{"formula": "missing O atom near the interface of amorphous Al2O3 with amorphous In3GaZn2O8", "case": "z = 1.4 Å into a-Al2O3 (z = 0 at interface 2), bonding neighbors: 3 Al", "xc": "DFT-r2SCAN", "remark": "one site in one model; one charge is only metastable; includes a wider rearrangement of the stack; not converged with the cell's size; the same calculation in HSE06 missed its lab check", "+1/0 trap level above the valence band edge of amorphous In3GaZn2O8 [eV]": 1.50}
{"formula": "an O vacancy near the interface of amorphous HfO2 on amorphous In3GaZn2O8", "case": "0.5 Å into the amorphous In3GaZn2O8 from interface 1", "xc": "DFT-HSE06", "remark": "one site in one model; one charge is only metastable; the glass itself may hold the carrier; a lower structure may be missing; this method missed its lab check", "+2/+1 trap level above the valence band edge of amorphous In3GaZn2O8 [eV]": 2.39}